Calculated properties

TaRu (Pmma), 99Ru Mössbauer spectrum; r²SCAN; mean isomer shift against Ru metal: -0.01 mm/s
IrSbP (P2<sub>1</sub>/c); r²SCAN; gap slope with pressure: 9.6 meV/GPa; calculated gap slope with log volume: -1.58 eV; calculated least direct gap slope with log volume: -3.84 eV; hydrostatic bulk modulus: 164 GPa
BiEr<sub>2</sub>K<sub>3</sub>Te<sub>6</sub> (C2/m); HSE (remark: 4f levels left out); calculated band gap: 2.72 eV
AuSn5As4 (I4/mmm); r²SCAN; band centre from the Fermi level (filled shells, As 4s): -10.80 eV; electrons per atom (filled shells, As 4p): 3.6; band centre from the Fermi level (filled shells, As 4p): -3.24 eV
Ac<sub>2</sub>OC<sub>2</sub>N<sub>4</sub> (C2/c); HSE; calculated band gap: 4.84 eV
NiPd5Cu4 (P4/mmm); r²SCAN; formation energy: -0.09 eV per atom
C5H5AgO4 (C2/c); r²SCAN+rVV10; nearest neighbours (H–C): 1.09 Å; nearest neighbours (C–O): 1.21 Å; nearest neighbours (Ag–O): 2.19 Å
PdGeSeS<sub>2</sub> (C2/m); r²SCAN+rVV10; formation energy: -0.40 eV per atom